DFT results

crystal	space group	theory	cell volume per atom [Å³/atom]
Mo2NbTa	P2/m, #10	MACE-MPA-0 (machine-learned potential)	17
LaRhSi3	I4mm, #107	PBE	18